- hydroxylated α-Al2O3(0001), with 15.3 bridging OH per nm², band of the Al-O stretch of OH bonded to two Al (mixed with the motion of the slab's own bonds; one mode per cell) at the reacting site after the step O-H* + SiCl4 → O-SiCl3* + HCl, 1.4 nm² cell: rev-vdW-DF2 (remark: the product may have lower forms) mean internuclear distance r of the bonds taking part in the stretch 1.816 Å
- otherwise H-covered Si(001)-2×1, band of the Si-C stretch of CH3 bonded to Si (mixed with the wag of SiH2 bonded to C and Ge; one mode per cell) at the reacting site after the step SiH3CH3(g) → SiH2CH3* + H* (at the two atoms of one dimer (bare Ge and bare Ge)), 2.4 nm² cell: rev-vdW-DF2 (remark: the product may have lower forms) mean internuclear distance r of the bonds taking part in the stretch 1.882 Å
- α-cristobalite SiO2(101) with 4.9 single silanols per nm², band of the symmetric C-H stretch of CH3 bonded to C (2 modes per cell) at the reacting site after the step O-H* + Hf(MeCp)2Me(OMe) → O-Hf(MeCp)2(OMe)* + CH4, 1.6 nm² cell: rev-vdW-DF2 (remark: the product may have lower forms) mean internuclear distance r of the bonds taking part in the stretch 1.103 Å
- β-Si3N4(0001) covered with NH2 (6.0 nm⁻²) and NH (6.0 nm⁻²), band of the N-H stretch of hydrogen-bonded NH2 bonded to two Si (the lower in wavenumber of 2 such; one mode per cell) at the reacting site before the step N-MoF5* + NH3 → N-MoF4(NH2)* + HF (earlier: MoF6 binds at N-H and loses F as HF; one surface proton had also moved), 1.5 nm² surface cell: rev-vdW-DF2 mean internuclear distance r of the bonds taking part in the stretch 1.062 Å
- hydroxylated monoclinic HfO2(-111) slab carrying 2.3 bridging and 2.3 terminal OH groups per square nanometer, band of the Hf-O stretch of OH bonded to two Hf (mixed with the skeletal bend at Hf bonded to three Cl and three O; one mode per cell) at the reacting site after the step O-H* + HfCl4 → O-HfCl3* + HCl, 1.3 nm² surface cell: r2SCAN+rVV10 (remark: the product may have lower forms) mean internuclear distance r of the bonds taking part in the stretch 2.146 Å, bond-parallel Cartesian force constant k∥ between the two bonded atoms 6.4 eV/Å²